Computed values

Ga<sub>3</sub>AlSeTe<sub>3</sub>S<sub>2</sub> [Cm]; r²SCAN; mixing enthalpy with respect to Cm Ga<sub>3</sub>AlSeTe<sub>5</sub> and Cm Ga<sub>3</sub>AlSeS<sub>5</sub>: 58.51 meV per atom